Computed values

When gaseous Zn(OH)(dmap) (name: (1-dimethylamino-2-propoxo)(hydroxo)zinc) is calculated with G0W0@ωB97X-D3(BJ)//ωB97X-D3(BJ) (remark: not checked against measurements), the ionisation energy of occupied level 20, counted from the highest, degenerate levels grouped is 17.1 eV, the ionisation energy of occupied level 21, counted from the highest, degenerate levels grouped is 19.0 eV, the ionisation energy of occupied level 22, counted from the highest, degenerate levels grouped is 20.6 eV, the ionisation energy of occupied level 23, counted from the highest, degenerate levels grouped is 22.8 eV, the ionisation energy of occupied level 24, counted from the highest, degenerate levels grouped is 23.7 eV and the ionisation energy of occupied level 25, counted from the highest, degenerate levels grouped is 24.2 eV.

We ran G0W0@ωB97X-D3(BJ)//ωB97X-D3(BJ) on gaseous C2F5 (name: pentafluoroethyl radical) (remark: not checked against measurements) and found that its ionisation energy of occupied level 20, counted from the highest, degenerate levels grouped is 40.9 eV.

We ran G0W0@ωB97X-D3(BJ)//ωB97X-D3(BJ) on gaseous GaPhCl2 (name: dichloro(phenyl)gallium) (remark: not checked against measurements) and found that its ionisation energy of occupied level 20, counted from the highest, degenerate levels grouped is 26.9 eV, its ionisation energy of occupied level 21, counted from the highest, degenerate levels grouped is 27.2 eV and its ionisation energy of occupied level 22, counted from the highest, degenerate levels grouped is 27.3 eV.